First-principles data

r2SCAN meta-GGA gives SnV3C2 (space group P6_3/mmc) a formation energy of -0.44 eV/atom.
r2SCAN meta-GGA gives HfCo2Si (space group Fm-3m) a states at Fermi level with spin-orbit coupling of 0.17 per eV per atom and a cohesive energy with spin-orbit coupling of 5.56 eV/atom.
HSE06 hybrid DFT predicts that OsTlCsO4 (space group I-4) has a calculated band gap of 2.57 eV.
r²SCAN+rVV10 gives PaIn2LiSe4 (space group P2/m) an electrons per atom (filled shells, Se 4p) of 4.4 and a band centre from the valence band top (filled shells, Se 4p) of -2.76 eV.